First-principles data

We ran DFT-r2SCAN on the (110) surface of SnSSe [Imma] (5.3 Å film) and found that its electron affinity χ is 4.67 eV.
We ran DFT-r2SCAN on a (111)-oriented antifluorite Mg2Pb surface (thickness t = 4.0 Å) and found that its valence band maximum below the vacuum level is 3.63 eV.
We ran PW91 on a 2D sheet of MoSe2 and found that its electron affinity χ is 4.09 eV.
When orthorhombic CoNi4Si5 [Cmmm] is calculated with MACE-MPA-0 (machine-learned potential), the atomic volume is 11.0 A^3/atom.
We ran PBE+D3(BJ) on a 2D sheet of monoclinic Hf2TiSe6 [C2/m] (1L nanosheet) and found that its nearest-neighbor distance averaged over all atoms is 2.610 Å, its thickness between the outermost atoms is 3.223 Å, its length of lattice vector a is 3.657 Å and its unit-cell edge length b is 18.99 Å.
We ran MACE-MPA-0+D3(BJ) (machine-learned potential) on monoclinic ZnTiAs2S8 [C2] and found that its atomic volume is 21.8 A^3/atom.
We ran PET-MAD-S 1.6 (machine-learned potential) on a (11-20)-oriented rhombohedral GaAlAsSb surface [R3m] (thickness t = 4.2 Å) and found that its surface energy γ is 0.55 J/m2.
We ran PET-MAD-S 1.6+D3(BJ) (machine-learned potential) on a 2D sheet of hexagonal WAsBr [P63mc] (2-layer) and found that its energy of cleavage is 0.50 J/m2.
We ran RPBE on a (11-20)-oriented rhombohedral InGaTe2 surface [R-3m] (thickness t = 8.5 Å) (remark: doubtful: it includes the strain energy of another functional's geometry) and found that its surface energy γ is -0.06 J/m2.
When monoclinic Ge6Si [C2/m] is calculated with DFT (LDA) (remark: doubtful: it includes the strain energy of another functional's geometry), the ΔEf is 0.04 eV per atom.
When the (11-20) surface of Zn3SSe2 [P3m1] (6.0 Å film) is calculated with DFT-PBE, the calculated bandgap energy is 2.07 eV.
We ran r2SCAN+rVV10 on a sheet of PbBr2 [P63mc] (1 layer) and found that its valence band maximum below the vacuum level is 7.27 eV.
When a (111)-oriented L12 LaSn3 surface [Pm-3m] (thickness t = 5.6 Å) is calculated with DFT-PBE, the surface energy γ is 0.55 J/m2.
We ran rigid-ion Morse (force field) on orthorhombic Li4SiO4 [Cmcm] and found that its Debye temperature from elastic constants is 684.4 K.
We ran DFT-PBEsol on a (010)-oriented monoclinic InGa4As3Sb2 surface [Cm] (thickness t = 6.3 Å) and found that its nearest-neighbor distance averaged over all atoms is 2.515 Å, its film thickness (nucleus to nucleus) is 4.909 Å and its smallest interatomic separation is 2.443 Å.
When a (101)-oriented tetragonal Th2Al surface [I4/mcm] (thickness t = 6.7 Å) is calculated with DFT-PBEsol, the surface energy γ is 1.40 J/m2.
When a (100)-oriented tetragonal YRu2Si2 surface [I4/mmm] (thickness t = 4.1 Å) is calculated with DFT-r2SCAN, the nearest-neighbor distance averaged over all atoms is 2.449 Å, the film thickness (nucleus to nucleus) is 2.248 Å and the smallest interatomic separation is 2.334 Å.
When cubic Sc4Al3Cu [Im-3m] is calculated with MACE-MPA-0 (machine-learned potential), the bulk modulus is 81 GPa.
We ran DFT-PBE on TaNbO5 [Cm] and found that its direction-averaged optical dielectric constant is 3.975 and its orientationally averaged refractive index in the long-wavelength limit is 1.994.
When behierite (BTaO4) is calculated with DFT-PBE (remark: doubtful: it includes the strain energy of another functional's geometry), the ΔEf is -2.70 eV per atom.
When tetragonal CaMgF4 [P4/mmm] is calculated with GW (G0W0 from PBE), the calculated bandgap energy is 10.00 eV.
When an Al substitutional on Si (next to 1 Co, 6 Ni and 6 Si) in rhombohedral CoNi3Si4 [R3] (Al doping level: 25%) is calculated with DFT-r2SCAN (remark: doubtful: the average over energy may be far from the value at the Fermi level itself, and can even change the other way), the DOS within ~0.4 eV of EF is 0.307 states/eV per atom.
When a neutral Si vacancy (next to 1 C) in CSi3 [Fmm2] (32-atom cell, C-rich) is calculated with DFT-PBE, the E_form is 1.46 eV.
When a slab model of the (11-20) surface of Y2C (t ≈ 7 Å, outermost Y atoms replaced with La) is calculated with DFT-PBEsol, the nearest-neighbor distance averaged over all atoms is 2.339 Å, the thickness between the outermost atoms is 5.622 Å and the substituent–host NN distance in the slab is 2.354 Å.